Calculated properties

[HSE12s] Au3Ag6In2 [C2/m], (100) surface, 8.7 Å film: work function = 4.18 eV
[LAK] rhombohedral HfTeH₂ (112̄0) [R3m, No. 160], 5.3 Å film: E_vac − E_CBM = 3.97 eV
[r2SCAN] monoclinic MoNiB₂ [P2₁/m, No. 11]: volume per atom = 9.2 Å³ per atom
[PBEsol] Ca2Ir2GaAl [C2/c], Ru substituting for Ir, 1 in 8: ΔE_sub = 1.17 eV
[PBEsol] monoclinic Cd₃Zn₃S₂Se₄ [Cm, No. 8], As at the S position (AsS) (site 2 of 2), 1 in 6 (remark: doubtful): net spin magnetisation per cell = 0.409 μB, max. atomic spin moment m_s = 0.086 μB
[HISS] SnMoSe₄, Te at the Se position (TeSe) (next to 2 Mo and 1 Sn) in a sheet, 1 in 24: calculated energy gap between occupied and unoccupied states = 0.000 eV
[PBEsol+DMFT] tetragonal MnCo₂Al₃ [P4/mmm, No. 123]: long-time d-shell moment in the paramagnet (maximum over sites) = 1.985 μB, largest instantaneous d-shell magnetic moment = 2.580 μB
[r2SCAN] CdTe, Ge at the Cd position (GeCd), 1 in 16: ΔE_sub = 1.80 eV